DFT results

NbTaAl<sub>2</sub>Sr<sub>4</sub>O<sub>12</sub> [I4/mmm] was studied in r2SCAN meta-GGA (remark: doubtful: the cell and its end members may not have kept one structure), where its mixing energy relative to Sr<sub>2</sub>AlNbO<sub>6</sub> and Sr<sub>2</sub>AlTaO<sub>6</sub> in the P4/mmm structure equals 0.112 meV per atom.